First-principles data

Calculations on the (110) surface of AuCu (Pm-3m) (4.3 Å film) with LDA (remark: doubtful: it includes the strain energy of another functional's geometry) yield a surface energy of 1.46 J/m². Calculations on triclinic YScCuS₂Te₂O₁₄ (P1, no. 1) with HSE06 yield a largest spin moment on one atom of 0.748 μB. Calculations on a neutral Ta-on-Bi antisite in Ba2BiTaO6 (R-3) (40-atom cell, from the pure elements) with HSE06 (remark: doubtful: it includes the strain energy of another functional's geometry) yield a formation energy of -1.74 eV. Calculations on the (010) facet of orthorhombic FeCo₃Pd₃ (Imm2, no. 44) (t_film = 8.9 Å) with r2SCAN yield a work function of 4.44 eV.